reaction Rh(acac)(cod)* + O* → Rh(cod)* + CH3C(O)2CHC(CH3)O* on Rh(100), acac: acetylacetonate, cod: 1,5-cyclooctadiene / optB88-vdW//rev-vdW-DF2 (remark: the same calculation in rev-vdW-DF2 missed its lab check; only an estimate, as no saddle converged) / activation barrier from the separately adsorbed reactants 0.65 eV
reaction Ir(MeCp)* + O* → Ir* + cyclo[C(CH3)CH(O)CHCHCH]* on Ir(100) / RPBE//rev-vdW-DF2 (remark: the saddle is only one stage's, and another may be higher; DFT didn't follow the whole path) / activation barrier from the separately adsorbed reactants 3.17 eV
reaction Mo((CH3)3CN)2Cl2* + H* → Mo((CH3)3CN)2Cl* + HCl* on Mo(110) precovered with 11.4 H per nm², 1.75 nm² of surface per periodic cell / optB88-vdW//rev-vdW-DF2 (remark: the same calculation in rev-vdW-DF2 missed its lab check on clean surfaces' barriers; only an estimate, as no saddle converged) / activation barrier from the separately adsorbed reactants 2.73 eV
the reaction CuCl* + H* → Cu* + HCl* on Al-terminated θ-CuAl2(001) precovered with 19.2 H per nm², 1.46 nm² cell / rev-vdW-DF2 (remark: this method missed its lab check on clean surfaces' barriers; the surface itself rearranges; the layer rearranges into a higher form than its reference, and a lower one may exist) / activation barrier from the separately adsorbed reactants 2.26 eV / reverse activation barrier from the separately adsorbed products 0.96 eV
reaction Ru(hfac)2(CO)2* + O* → Ru(hfac)2(CO)* + CO2* on Ru(0001), hfac: hexafluoroacetylacetonate / optB88-vdW//rev-vdW-DF2 (remark: the same calculation in rev-vdW-DF2 missed its lab check; a lower path, on which other bonds change too, may exist) / activation barrier from the separately adsorbed reactants 1.98 eV
reaction RuHF4* + H* → RuF4* + H2* on the Al/Ru-terminated RuAl(110) surface / rev-vdW-DF2 (remark: this method missed its lab check; only an estimate, as no saddle converged) / activation barrier from the separately adsorbed reactants 1.31 eV
reaction Zr(C2H5)Cp2Cl* + H* → ZrCp2Cl* + C2H6* on Al-terminated D023-ZrAl3(110) / RPBE//rev-vdW-DF2 (remark: a lower minimum lies just before the saddle) / activation barrier from the separately adsorbed reactants 1.04 eV
reaction Ni(tmeda)Cl2* + Al(CH3)3* → Ni(tmeda)Cl* + Al(CH3)3Cl* on Al-terminated NiAl(100), tmeda: tetramethylethylenediamine / optB88-vdW//rev-vdW-DF2 (remark: the same calculation in rev-vdW-DF2 missed its lab check; the barrier may be far too high, as the path may not begin at the reactant's lowest pose; only an estimate, as no saddle converged) / activation barrier from the separately adsorbed reactants 0.29 eV